Simulation summary

Crystal  Space group  Theory  Remark  Excess enthalpy over a mechanical mixture of P4/mbm La3Si2 and P4/mbm Li3Si2 [meV atom⁻¹]
LiLa5Si4  Amm2  PBEsol  doubtful: the cell and its end members may not have kept one structure  43.74
Li5LaSi4  P4/m  r2SCAN+D3(BJ)  doubtful: it includes the strain energy of another functional's geometry  123.9